DFT results

crystal	case	method	remark	result
electron-induced dipolar dissociation of gaseous AsO(OH)₂ into AsO(OH)⁺ and OH⁻	-	ωB97M-V//ωB97X-D3(BJ)	not checked against measurements	Eth (thermochemical, 0 K) 10.27 eV
a free-standing (101) film of 8 cation layers cut from polar orthorhombic (Pca21) Hf0.5Zr0.5O2	polar axis c, Hf and Zr in alternate planes, with 1 × (F⁻ added on the positive face and O replaced by F on the negative face) per 37 Å² cell	HSE06 on r2SCAN+rVV10 geometries	not checked against measurements; the k-mesh can miss a band edge	bulk-referenced electron affinity (positive polarization face) 2.13 eV; electron affinity χ of the negatively poled surface, referenced to the bulk conduction band minimum 2.61 eV